r²SCAN predicts that MoW6V (P4/mmm, No. 123) has a shear modulus of 142 GPa, a Young's modulus of 368 GPa, a Poisson ratio of 0.30, a density of 16.7 g/cm³, a hydrostatic bulk modulus of 300 GPa and a universal anisotropy index of 0.08.
r²SCAN predicts that Cu4ZrSe4 (I-42m) has a shear modulus of 31.2 GPa, a Young's modulus of 81.0 GPa, a Poisson ratio of 0.30, a density of 5.86 g/cm³, a hydrostatic bulk modulus of 66.6 GPa and a universal anisotropy index of 0.15.
r²SCAN predicts that CrIr2Al8 (Immm) has a shear modulus of 95.5 GPa, a Young's modulus of 235 GPa, a Poisson ratio of 0.23, a density of 6.68 g/cm³, a hydrostatic bulk modulus of 144 GPa and a universal anisotropy index of 0.25.
r2SCAN+U+rVV10 gives vivianite-type Ni3(PO4)2·8H2O a shear modulus of 34.0 GPa, a Young's modulus of 85.3 GPa, a Poisson ratio of 0.25, a density of 2.99 g/cm³, a hydrostatic bulk modulus of 53.3 GPa and a universal anisotropy index of 0.77. In the lab, it shows a density of 2.85 g/cm³.
r²SCAN predicts that Mg6LaGe2 (P4/mmm, No. 123) has a shear modulus of 35.8 GPa, a Young's modulus of 87.4 GPa, a Poisson ratio of 0.22, a density of 3.54 g/cm³, a hydrostatic bulk modulus of 52.2 GPa and a universal anisotropy index of 0.11.
r²SCAN gives BaSnSi3O9 (P-6c2) a shear modulus of 55.0 GPa, a Young's modulus of 143 GPa, a Poisson ratio of 0.30, a density of 4.12 g/cm³, a hydrostatic bulk modulus of 119 GPa and a universal anisotropy index of 0.01.
r²SCAN gives Ti2Zr13 (P-1, No. 2) a shear modulus of 50.6 GPa, a Young's modulus of 130 GPa, a Poisson ratio of 0.28, a density of 6.33 g/cm³, a hydrostatic bulk modulus of 98.8 GPa and a universal anisotropy index of 0.23.
r²SCAN gives IrRh3La2 (R-3m, No. 166) a shear modulus of 51.1 GPa, a Young's modulus of 138 GPa, a Poisson ratio of 0.35, a density of 11.5 g/cm³, a hydrostatic bulk modulus of 156 GPa and a universal anisotropy index of 0.53.
r²SCAN predicts that TiCa2GeO6 (P4/mmm, No. 123) has a shear modulus of 125 GPa, a Young's modulus of 310 GPa, a Poisson ratio of 0.24, a density of 4.52 g/cm³, a hydrostatic bulk modulus of 201 GPa and a universal anisotropy index of 0.00.
r²SCAN gives TiCu3S4 (P-43m, No. 215) a shear modulus of 16.2 GPa, a Young's modulus of 42.6 GPa, a Poisson ratio of 0.32, a density of 3.77 g/cm³, a hydrostatic bulk modulus of 38.8 GPa and a universal anisotropy index of 2.1.
r²SCAN predicts that SnAlPd6 (P4/mmm, No. 123) has a shear modulus of 49.7 GPa, a Young's modulus of 136 GPa, a Poisson ratio of 0.37, a density of 10.7 g/cm³, a hydrostatic bulk modulus of 173 GPa and a universal anisotropy index of 1.8.
r²SCAN gives Zn2Tm (Imma, No. 74) a shear modulus of 51.0 GPa, a Young's modulus of 126 GPa, a Poisson ratio of 0.23, a density of 8.81 g/cm³, a hydrostatic bulk modulus of 79.0 GPa and a universal anisotropy index of 0.14.